Calculated properties

## cleavage of the Si-C bond in SiF3-CH2OH by aqueous OH⁻, a cluster model for as-deposited and plasma-treated low-k dielectrics, 3 additional explicit water molecules, 1 M etchant, associative mechanism
ωB97M-V/SMD//B3LYP-D4 results
remark: this method missed its lab check; the change with temperature is unreliable
Gibbs energy of activation at 80 °C taken as the largest increase from the reactants or any preceding minimum: 139.7 kJ mol⁻¹
log₁₀(k_TST/s⁻¹) per bond (80 °C, [etchant] = 1 M): -7.8

## substitution of C2H5NO2 for H2O in aqueous [TiO(C2H5NO2)(H2O)4]²⁺ to form [TiO(C2H5NO2)2(H2O)3]²⁺, ligand, in any protonation state: glycinate
ωB97M-V/SMD//B3LYP-D4 with 12 explicit outer waters results
remark: not checked against measurements, and ωB97M-V/SMD's mean absolute error on binding constants is 2.5 log units
log10(Keq) at T = 25 °C: -0.1
standard Gibbs free energy change for the reaction at 25 °C: 0.7 kJ mol⁻¹

## scission of SiH3N(CH3)2* into N(CH3)2* and SiH3* on Si-terminated TiSi2 (111) in the C54 structure, precovered with 8.8 silicon atoms per nm², slab area 1.36 × 10⁻¹⁴ cm² per cell
harmonic transition-state theory on RPBE//rev-vdW-DF2 results
log10 kb (s⁻¹ per site, unit coverages) at 300 °C: 0.1
base-10 logarithm of the reactive sticking coefficient at 300 °C: -13.5

## boron diffusion along the Σ5 (210)[001] symmetric tilt grain boundary in fcc iridium
r2SCAN results
remark: this method missed its lab check
energy of the segregated solute minus that at its most stable site in bulk Ir: -1.85 eV

## 4H-SiC [P63mc], Sc on Si's site next to interstitial O, 4H polytype, charge -1, Cs symmetry, local vibrational mode: the highest of 3, an asymmetric C-O-Si stretch
RPBE at r2SCAN's lattice results
harm. freq.: 1195 1/cm

## amorphous In-Ga-O with In:Ga = 2:1, O atom (bonded to 2 In and 1 Ga; 3.02 Å from the defect) at an O vacancy (charge 0; the missing O was bonded to 4 In; nearest metals In at 1.6 Å, In at 2.2 Å, In at 2.2 Å, In at 2.6 Å and In at 3.6 Å)
HSE06 on r2SCAN geometries results
remark: such values missed their lab check; a learned potential made the glass
C_Q(¹⁷O): 4.50 MHz

## diffusion of subsurface O toward the Al-terminated Al3Ti(110) surface, most weakly bound atom of a 10.0 atoms/nm² O adlayer (7 per cell), the rest remaining adsorbed, from its most stable site at a depth of 2.15–5 Å to its most stable subsurface site within 2.15 Å of the surface
rev-vdW-DF2 results
remark: not checked against measurements; the layer reconstructs the surface, and other reconstructions may be lower; not the effective barrier, as the route passes a lower minimum that would trap the atom
saddle-point energy relative to the initial site, ZPE not included: 0.15 eV

## amorphous In-Ga-Zn oxide (In:Ga:Zn = 1:3:6), Zn atom (bonded to 3 O; to 4 O without the defect; 3.86 Å from the defect) at an O vacancy holding one H (charge +1; as H on metal; the missing O was bonded to 1 Ga and 3 Zn; nearest metals Zn at 1.7 Å, Zn at 2.1 Å, Ga at 2.7 Å, Zn at 2.7 Å and Ga at 3.5 Å)
r2SCAN results
remark: not checked against measurements; a learned potential made the glass; without the cell's charged background, about 0.2 eV higher per unit of positive charge; with the core hole its sign may differ
ΔEB(Zn 1s, initial state) with respect to the pristine-film Zn average: 0.77 eV
initial-state ΔBE(Zn 1s) vs. the same atom without the defect: 0.39 eV